DFT results

freestanding (011)-oriented ZrO2 thin film 5 cation layers thick, cut from the ferroelectric orthorhombic Pca2_1 phase, bulk P ∥ c, clean slab by r2SCAN+rVV10 (remark: not checked against measurements; it may have no barrier to the lower form; only metastable) -> mean bond distance from O to its 2 nearest-neighbor cations at the surface the polarization points away from 2.01 Å, mean net atomic charge from Bader analysis for oxygen bonded to 2 cations on the face at the negative end of the polarisation -1.24 e, mean bond distance from O to its 3 nearest-neighbor cations at the surface the polarization points away from 2.13 Å, mean net atomic charge from Bader analysis for oxygen bonded to 3 cations on the face at the negative end of the polarisation -1.32 e
a free-standing (201) film of 5 cation layers cut from antipolar orthorhombic (Pbca) HfO2, indexed on a 10.0 × 5.2 × 5.0 Å cell, bare by r2SCAN+rVV10 (remark: not checked against measurements; it may have no barrier to the lower form; only metastable) -> mean bond distance from O to its 2 nearest-neighbor cations at the surface where the vacuum level is higher 2.00 Å, mean QTAIM charge of O coordinated by 2 cations at the surface with the higher vacuum level -1.26 e, mean bond distance from O to its 3 nearest-neighbor cations at the surface where the vacuum level is higher 2.11 Å, mean QTAIM charge of O coordinated by 3 cations at the surface with the higher vacuum level -1.30 e